Computed values

compound	symmetry	method	cell volume per atom [Å^3/atom]
As2SeS	P1, No. 1	rev-vdW-DF2	24.1
Cs3AcI6	P21/c, No. 14	DFT-PBE	59.9